DFT results

low-density a-InGaZnO₄ (ρ = 5.24 g/cm³), O atom (bonded to 1 In, 1 Ga and 2 Zn; 3.61 Å from the defect) at interstitial H (charge +1; as a hydroxyl; nearest metals Ga at 2.5 Å, Zn at 2.7 Å, In at 2.9 Å, Ga at 3.0 Å and In at 3.0 Å)
functional: LAK on r²SCAN geometries
remark: such values missed their lab check; a learned potential made the glass
quadrupole coupling C_Q of ¹⁷O: -3.35 MHz